DFT results

- low-density a-InGaZnO4 (ρ = 4.75 g/cm³), O atom (bonded to 3 In at 2.09 to 2.11 Å), defect-free, quenched sample 2: LAK on r²SCAN geometries (remark: such values missed their lab check; a learned potential made the glass) quadrupole coupling C_Q of ¹⁷O 3.85 MHz
- amorphous In-Ga-Zn oxide (In:Ga:Zn = 2:1:2), O atom (bonded to 1 Ga and 3 Zn at 1.91 to 2.05 Å), defect-free, quenched sample 2: LAK on r²SCAN geometries (remark: such values missed their lab check; a learned potential made the glass) quadrupole coupling C_Q of ¹⁷O -1.32 MHz
- non-crystalline In–Ga–Zn oxide with [In]:[Ga]:[Zn] = 4:2:3, O atom (bonded to 3 In and 1 Zn; 2.64 Å from the defect) at an O vacancy holding one H (charge -1; as H on metal; the missing O was bonded to 3 In; nearest metals In at 1.7 Å, In at 2.1 Å, In at 2.3 Å, Ga at 3.0 Å and Zn at 3.1 Å): HSE06 on r²SCAN geometries (remark: such values missed their lab check; a learned potential made the glass; it may ionize in a larger cell; metals trap two of the electrons, and in HSE06 such forms are almost never as stable as charge +1) quadrupole coupling C_Q of ¹⁷O -2.16 MHz
- non-crystalline In–Ga–Zn oxide with [In]:[Ga]:[Zn] = 5:1:3, O atom (bonded to 2 In and 2 Zn; to 1 In and 2 Zn without the defect; 3.98 Å from the defect) at interstitial H (charge +1; as a hydroxyl; nearest metals In at 2.5 Å, In at 2.6 Å, In at 2.7 Å, In at 2.7 Å and In at 3.0 Å): HSE06 on r²SCAN geometries (remark: such values missed their lab check; a learned potential made the glass) quadrupole coupling C_Q of ¹⁷O -4.36 MHz
- amorphous In2O3, O atom (neighbours In at 2.09 Å (which has 6 O), In at 2.09 Å (5 O), In at 2.23 Å (5 O); 3.59 Å from the defect) at an O vacancy (charge +2; the missing O was bonded to 3 In; nearest metals In at 2.5 Å, In at 2.9 Å, In at 3.2 Å, In at 3.6 Å and In at 3.8 Å): r²SCAN (remark: such values missed their lab check; a learned potential made the glass; includes a lasting rearrangement of the glass) quadrupole coupling C_Q of ¹⁷O 4.64 MHz, field-gradient asymmetry η 0.31
- non-crystalline In–Ga–Zn oxide with [In]:[Ga]:[Zn] = 1:3:6, O atom (bonded to 1 In and 2 Zn; to 1 In and 3 Zn without the defect; 3.58 Å from the defect) at an O vacancy (charge 0; the missing O was bonded to 1 Ga and 3 Zn; nearest metals Zn at 1.5 Å, Zn at 1.6 Å, Zn at 1.9 Å, Ga at 2.6 Å and Zn at 3.1 Å): LAK on r²SCAN geometries (remark: such values missed their lab check; a learned potential made the glass; includes a lasting rearrangement of the glass) quadrupole coupling C_Q of ¹⁷O 3.61 MHz
- non-crystalline In–Ga–Zn oxide with [In]:[Ga]:[Zn] = 1:2:1, O atom (bonded to 2 Ga and 2 Zn; 2.39 Å from the defect) at an O vacancy holding one H (charge +1; as H on metal; the missing O was bonded to 1 In, 1 Ga and 1 Zn; nearest metals Ga at 1.8 Å, In at 2.1 Å, Zn at 2.5 Å, Ga at 2.8 Å and Zn at 3.4 Å): HSE06 on r²SCAN geometries (remark: such values missed their lab check; a learned potential made the glass) quadrupole coupling C_Q of ¹⁷O -3.33 MHz
- non-crystalline In–Ga–Zn oxide with [In]:[Ga]:[Zn] = 2:2:1, O atom (bonded to 2 In and 2 Ga; to 2 In and 1 Ga without the defect; 2.44 Å from the defect) at interstitial H (charge -1; as H on metal; nearest metals Ga at 1.8 Å, In at 2.0 Å, In at 2.7 Å, In at 3.0 Å and Ga at 3.0 Å): LAK on r²SCAN geometries (remark: such values missed their lab check; a learned potential made the glass; usually not the lowest form at this charge) quadrupole coupling C_Q of ¹⁷O 2.63 MHz